DFT results

When a freestanding 0.71 nm (111) film of gold in Fm3̄m (3 atomic layers thick, top surface covered by an ordered nitrogen overlayer at 6.8 atoms nm⁻²) is calculated with RPBE on rescaled r2SCAN geometries (remark: not checked against measurements), the energy of adsorption per nitrogen atom from 1/2 N₂, negative when bound, neglecting zero-point vibrations is 2.91 eV.